Computed values

MgNi2Al3 (P4/mmm) by r2SCAN => formation energy from the elements -0.4 eV/atom
Cs4BaF6 (R-3c) by r2SCAN => formation energy from the elements -3.2 eV/atom
ZnIn6Sn (C2/m) by r2SCAN => formation energy from the elements 0.1 eV/atom
Fe3Ni2 (Immm) by r2SCAN => formation energy from the elements -0.1 eV/atom
La4GePS2 (P2/m) by r2SCAN+rVV10 => formation energy from the elements -2.0 eV/atom
KNaCdO2 (C2/m) by r2SCAN => formation energy from the elements -1.3 eV/atom
TiCrAl (Amm2) by r2SCAN => formation energy from the elements -0.2 eV/atom
Rb2WCl6 (C2/m) by r2SCAN+U+rVV10 => formation energy from the elements -1.7 eV/atom; vs experiment: Rb2WCl6 (Fm-3m): formation enthalpy -1429 kJ/mol (single crystal, 298 K)
BaAu2Ge (I-4m2) by r2SCAN => formation energy from the elements -0.6 eV/atom
Hf5O2 (C2/c) by r2SCAN => formation energy from the elements -1.6 eV/atom
Ra2Ce2O5 (Pbam) by r2SCAN+U => formation energy from the elements -3.2 eV/atom
RbCuInF6 (Imma) by r2SCAN+U => formation energy from the elements -2.6 eV/atom
IrSe2F (P3m1) by r2SCAN+rVV10 => formation energy from the elements -0.7 eV/atom
Ba2C2I (P-1) by r2SCAN+rVV10 => formation energy from the elements -0.8 eV/atom
Y6AlSe3S2 (C2/m) by r2SCAN => formation energy from the elements -1.8 eV/atom
Hf3Co2Rh (Cmmm) by r2SCAN => formation energy from the elements -0.6 eV/atom
YMgInS4 (Imma) by r2SCAN => formation energy from the elements -1.6 eV/atom
Ba2MgAg4Ga3 (P-4m2) by r2SCAN => formation energy from the elements -0.3 eV/atom
SrSnS2 (Pmc21) by r2SCAN+rVV10 => formation energy from the elements -1.5 eV/atom
BaYB12 (Fm-3m) by r2SCAN => formation energy from the elements -0.5 eV/atom
Ba3La3ScTe8 (R-3m) by r2SCAN+rVV10 => formation energy from the elements -1.8 eV/atom
Mn2Ti3V(PO4)6 (P1) by r2SCAN+U => formation energy from the elements -2.7 eV/atom
CaAu2Ge2 (I4/mmm) by r2SCAN => formation energy from the elements -0.5 eV/atom
Li2PuI6 (P-31m) by r2SCAN+rVV10 => formation energy from the elements -1.2 eV/atom
Sr3CoSb2O9 (C2/m) by r2SCAN+U => formation energy from the elements -2.4 eV/atom
Y2MoAl3 (R-3m) by r2SCAN => formation energy from the elements -0.4 eV/atom
NaTaS2 (P63/mmc) by r2SCAN => formation energy from the elements -1.4 eV/atom
Cs2LiVF6 (C2/m) by r2SCAN+U => formation energy from the elements -3.2 eV/atom
Rb6Cl5F (C2/m) by r2SCAN+rVV10 => formation energy from the elements -2.4 eV/atom
KNiIrBr6 (P312) by r2SCAN+U+rVV10 => formation energy from the elements -0.8 eV/atom
Lu5Si3O (I4/mcm) by r2SCAN => formation energy from the elements -1.3 eV/atom
C15H18N2O2 (P1) by r2SCAN+rVV10 => formation energy from the elements -0.2 eV/atom